The band of the rock of CH3 bonded to C (mixed with the wag of CH2 bonded to C and Zn; the 2nd highest in wavenumber of 4 such; one mode per cell) at the reacting site before the step ZnEt* → Zn* + Et* (earlier: ZnEt2 dissociates at its bond to Et) on bare Ru(0001) (1.0 nm² cell) was studied in rev-vdW-DF2 (remark: not checked against measurements), where its IR intensity per cell with the field normal to the surface equals 44 km/mol.
Interstitial Zn (Zn_{i}) in gallium nitride (neutral charge state) was studied in r2SCAN + T-matrix (remark: not checked against measurements), where its lowest resonant phonon-scattering frequency, sharp or broad, from the scattering phase shifts equals 2.9 THz.